{"formula": "hcp Ru", "sg": "P63/mmc", "case": "+3% uniaxial strain along [11-20]", "xc": "EAM (force field)", "remark": "without LO-TO splitting", "top zone-centre optical mode [cm^-1]": 339}
{"formula": "Mo2SSe2Te", "sg": "#6", "case": "(001) plane strained biaxially by +2%", "xc": "r2SCAN+D3(BJ)", "remark": "without LO-TO splitting", "top zone-centre optical mode [cm^-1]": 393}
{"formula": "CdZnBe2Se4", "sg": "#7", "xc": "SevenNet-0 (machine-learned potential)", "remark": "without LO-TO splitting", "top zone-centre optical mode [cm^-1]": 493}
{"formula": "PbBaTe2", "sg": "#160", "xc": "GGA-PBEsol", "remark": "without LO-TO splitting", "top zone-centre optical mode [cm^-1]": 108}
{"formula": "SnSrSe2", "sg": "#166", "xc": "DFT-LDA", "remark": "without LO-TO splitting", "top zone-centre optical mode [cm^-1]": 153}
{"formula": "CrB-type NbB", "xc": "r²SCAN", "remark": "without LO-TO splitting", "top zone-centre optical mode [cm^-1]": 604}
{"formula": "MgBa2O3", "sg": "#71", "xc": "GGA-PBEsol", "remark": "without LO-TO splitting", "top zone-centre optical mode [cm^-1]": 415}
{"formula": "Ru3Hf2Zr", "sg": "#123", "xc": "GGA-PBEsol", "remark": "without LO-TO splitting", "top zone-centre optical mode [cm^-1]": 251}
{"formula": "Ga5N3As2", "sg": "#160", "case": "(10-10) plane strained biaxially by +2%", "xc": "r²SCAN", "remark": "without LO-TO splitting", "top zone-centre optical mode [cm^-1]": 621}
{"formula": "Bi4As2Se3S", "sg": "#8", "xc": "r²SCAN", "remark": "without LO-TO splitting", "top zone-centre optical mode [cm^-1]": 282}
{"formula": "SnMg2O4", "sg": "#74", "xc": "GGA-PBEsol", "remark": "without LO-TO splitting", "top zone-centre optical mode [cm^-1]": 711}
{"formula": "BaNa4Sb2", "sg": "#166", "xc": "GGA-PBEsol", "remark": "without LO-TO splitting", "top zone-centre optical mode [cm^-1]": 199}
{"formula": "Co2GaGe", "sg": "Fm-3m", "case": "+4.5% biaxial strain in the (001) plane, other dimensions held", "xc": "GGA-PBEsol", "remark": "without LO-TO splitting", "top zone-centre optical mode [cm^-1]": 192}
{"formula": "Al3PAsSb", "sg": "#156", "case": "(11-20) plane strained biaxially by +2.4%", "xc": "r²SCAN", "remark": "without LO-TO splitting", "top zone-centre optical mode [cm^-1]": 410}
{"formula": "PtHfGe2", "sg": "#129", "case": "in the HfCoGe2 lattice", "xc": "r²SCAN", "remark": "without LO-TO splitting", "top zone-centre optical mode [cm^-1]": 249}
{"formula": "Cu3In2Ge", "sg": "P6/mmm", "xc": "r²SCAN", "remark": "without LO-TO splitting", "top zone-centre optical mode [cm^-1]": 232}